Simulation summary

rev-vdW-DF2//r2SCAN+rVV10 predicts that the reaction O-H* + ZrCp(NMe2)3 → O-Zr(C5H5)(NMe2)2* + HNMe2 (ZrCp(NMe2)3 = (cyclopentadienyl)tris(dimethylamido)zirconium) at a full inhibitor layer of butanethiol (bound by BuSH + OH* → C4H9S* + H2O; 3.3 per nm²), less one molecule per cell, on a-HfO$_{2}$ with a surface OH coverage of 6.7 per nm² (surface cell area 1.19 nm²) (remark: not checked against measurements; one patch of a glass that a learned potential made) has a reaction energy (from the separated reactants to the adsorbed products) of -1.18 eV.